Calculated properties

With GGA-PBEsol, we obtain for a neutral V<sub>O</sub> center in fluorite americium dioxide (supercell size: 24 atoms) a net spin moment of the cell of 42 μB and a largest spin moment on one atom of 4.909 μB. Calculations on an Au<sub>Mg</sub> center in cubic Mg<sub>6</sub>O<sub>8</sub>Si (#225) (site fraction 1/12) with PBEsol+D3 (remark: doubtful) yield a net spin moment of the cell of 0.500 μB and a largest spin moment on one atom of 0.244 μB.